DFT results

1. amorphous TiO2, reaction Ti-O + HCl → Ti-Cl + H-O of one molecule with one Ti-O bond, at one 1.92 Å bond picked for a low transition state, with the attacked Ti bonded to 5 O, and the leaving O to 3 Ti at angles of 101° and 131° to the bond, at the transition state: r2SCAN+rVV10 (remark: a learned potential made the glass; the attacked bond doesn't fully break) net atomic charge on the attacked Ti (Bader) 2.26 e, Bader charge on the leaving O atom -1.26 e, Bader charge q of the Cl from the incoming molecule -0.52 e, Bader charge of the transferred hydrogen 0.46 e